Q: What does scalar-relativistic PBE0 give for a neutral H atom interacting with a neutral P atom in vacuum (lowest state found, E(AB) − E(A) − E(B)) (remark: not checked against measurements)?
A: The interaction energy ΔE$_{int}$ at 0.05 Å is 3137.3 eV, the interaction energy ΔE$_{int}$ at 0.07 Å is 2019.7 eV, the interaction energy ΔE$_{int}$ at 0.1 Å is 1217.4 eV, the interaction energy ΔE$_{int}$ at 0.125 Å is 861.5 eV, the interaction energy ΔE$_{int}$ at 0.15 Å is 636.9 eV and the interaction energy ΔE$_{int}$ at 0.2 Å is 382.4 eV.

Task: estimate the scalar-relativistic r2SCAN result for an isolated pair of neutral Ti and Y atoms (lowest electronic state found, relative to the separate atoms) (remark: not checked against measurements).
Answer: interaction energy ΔE$_{int}$ at 0.6 Å 852.7 eV, interaction energy ΔE$_{int}$ at 0.7 Å 515.1 eV and interaction energy ΔE$_{int}$ at 0.8 Å 314.7 eV

Q: What does scalar-relativistic CCSD(T) give for an isolated pair of neutral Ti and Br atoms (lowest electronic state found, relative to the separate atoms) (remark: not checked against measurements)?
A: The interaction energy ΔE$_{int}$ at 0.4 Å is 2617.0 eV, the interaction energy ΔE$_{int}$ at 0.45 Å is 1829.5 eV, the interaction energy ΔE$_{int}$ at 0.5 Å is 1318.0 eV, the interaction energy ΔE$_{int}$ at 0.6 Å is 746.3 eV, the interaction energy ΔE$_{int}$ at 0.7 Å is 459.6 eV and the interaction energy ΔE$_{int}$ at 0.8 Å is 293.8 eV.

Q: What does scalar-relativistic ωB97M-V give for a neutral Mn atom interacting with a neutral Hf atom in vacuum (lowest state found, E(AB) − E(A) − E(B)) (remark: not checked against measurements; lacks spin-orbit coupling, which matters here)?
A: The interaction energy ΔE$_{int}$ at 1 Å is 119.9 eV, the interaction energy ΔE$_{int}$ at 1.1 Å is 70.64 eV, the interaction energy ΔE$_{int}$ at 1.2 Å is 41.42 eV, the interaction energy ΔE$_{int}$ at 1.3 Å is 23.93 eV, the interaction energy ΔE$_{int}$ at 1.4 Å is 13.67 eV and the interaction energy ΔE$_{int}$ at 1.5 Å is 7.949 eV.